First-principles data

## HfMo2Cr [P2/m]
GGA-PBEsol results
N(E) within ~0.2 eV of EF: 0.847 states/eV per atom
average vF: 4.428 10⁵ m/s
Hill shear modulus: 75.21 GPa
Young's modulus (Voigt–Reuss–Hill average): 202.2 GPa
νH: 0.344
isotropic aggregate VP: 5.292 km s⁻¹

## Fe3Cu4In [Pmmm], on the lattice of Fe3Rh4In
r²SCAN results
total DOS at the Fermi energy: 0.592 states/eV per atom
spin polarization around the Fermi energy: -52.59 %
largest single-site spin moment (m_max): 3.183 μ_B

## NiRu2Si6 [Immm, No. 71]
DFT-LDA results
N(E) within ~0.2 eV of EF: 0.357 states/eV per atom

## BiSrRb [Imm2, No. 44]
GGA-PBEsol results
computed band gap Eg: 0.00 eV